Q: What does DD-RSH-CAM give for a substitutional Co impurity at the Al site in Al3As4In (space group P-43m, no. 215) (chemically ordered alloy) (remark: this charge state isn't settled)?
A: The shortest Co–As bond length, q = +1 is 2.51 Å, the cobalt displacement from the lattice site in the +1 charge state is 0.00 Å, the shortest Co–As bond length, q = 0 is 2.51 Å, the cobalt displacement from the lattice site in the 0 charge state is 0.01 Å, the shortest Co–As bond length, q = -1 is 2.50 Å and the cobalt displacement from the lattice site in the -1 charge state is 0.00 Å.